DFT results

Within r2SCAN meta-GGA, an In atom (neighbours O at 2.07, 2.08, 2.11 and 2.12 Å; nearest metal Zn at 2.91 Å; 4.34 Å from the defect) at an O vacancy holding one H (charge 0; as H on metal; the missing O was bonded to 1 In, 1 Ga and 2 Zn; nearest metals In at 2.0 Å, In at 2.0 Å, Zn at 2.1 Å, Ga at 2.6 Å and Zn at 3.3 Å) in amorphous In-Ga-Zn oxide (In:Ga:Zn = 1:1:2) (remark: a learned potential made the glass; it may ionize in a larger cell; this form is never the stable one in HSE06) is found to have a site-projected s spin magnetisation (PAW sphere) of 0.005 electrons, a p spin population ρ_p inside the atom's PAW sphere of 0.001 electrons and a spin-up minus spin-down d occupation in the atom's PAW sphere of 0.000 electrons.

A Ga atom (neighbours O at 1.81, 1.85, 1.85 and 1.92 Å; nearest metal Zn at 2.75 Å; 3.08 Å from the defect) at interstitial H (charge 0; as H on metal; nearest metals Zn at 1.8 Å, In at 2.4 Å, Ga at 2.7 Å, In at 3.0 Å and Ga at 3.1 Å) in amorphous mixed oxide of indium, gallium and zinc in the atomic proportions 10:1:1 was studied in HSE06 on r2SCAN geometries (remark: a learned potential made the glass; this form is never the stable one in HSE06), where its site-projected s spin magnetisation (PAW sphere) equals -0.002 electrons, its p spin population ρ_p inside the atom's PAW sphere equals -0.002 electrons and its spin-up minus spin-down d occupation in the atom's PAW sphere equals 0.001 electrons.

A Zn atom (neighbours O at 1.94, 2.00, 2.04 and 2.14 Å; H at 1.66 Å; nearest metal Ga at 2.80 Å; 1.66 Å from the defect) at interstitial H (charge 0; as H on metal; nearest metals Zn at 1.7 Å, Ga at 2.2 Å, Ga at 2.7 Å, In at 2.9 Å and Zn at 3.2 Å) in amorphous InGaZnO4 cooled from the melt at 3 K/ps was studied in r2SCAN meta-GGA (remark: a learned potential made the glass; this form is never the stable one in HSE06), where its site-projected s spin magnetisation (PAW sphere) equals -0.008 electrons, its p spin population ρ_p inside the atom's PAW sphere equals 0.015 electrons and its spin-up minus spin-down d occupation in the atom's PAW sphere equals 0.084 electrons.

An In atom (neighbours O at 2.09, 2.11, 2.15, 2.17 and 2.23 Å; nearest metal Ga at 3.09 Å; 3.63 Å from the defect) at interstitial H (charge 0; as H on metal; nearest metals Zn at 1.7 Å, In at 2.4 Å, Zn at 3.0 Å, In at 3.2 Å and Zn at 3.2 Å) in amorphous mixed oxide of indium, gallium and zinc in the atomic proportions 4:2:3 was studied in r2SCAN meta-GGA (remark: a learned potential made the glass; the structure isn't a minimum in HSE06; this form is never the stable one in HSE06), where its site-projected s spin magnetisation (PAW sphere) equals -0.001 electrons, its p spin population ρ_p inside the atom's PAW sphere equals -0.001 electrons and its spin-up minus spin-down d occupation in the atom's PAW sphere equals 0.001 electrons.